Calculated properties

With DFT (r2SCAN), we obtain for Co2Rh3Pt2 (Cmmm) a net magnetization of 0.00 μ_B/atom.
Calculations on Ti₂Pd₂Ag₂InAl (No. 115) with DFT (r2SCAN) yield a net magnetization of 0.00 μ_B/atom.
With DFT (r2SCAN), we obtain for Y₂Mn₄Zn₃C₃ (No. 15) a net magnetization of 0.00 μ_B/atom.
With DFT (r2SCAN), we obtain for CaLaAg (P-62m) a net magnetization of 0.27 μ_B/atom.
Calculations on CuCd₂Cl₆ (No. 12) with r2SCAN+rVV10 yield a net magnetization of 0.11 μ_B/atom.
With DFT (r2SCAN), we obtain for CaLaMg₂Co (No. 123) a net magnetization of 0.00 μ_B/atom.
Calculations on CuCo₂F₆ (No. 136) with r2SCAN+U yield a net magnetization of 0.00 μ_B/atom.
With r2SCAN+U, we obtain for Ca₃Mn₂AmO₈ (No. 99) a net magnetization of 0.43 μ_B/atom.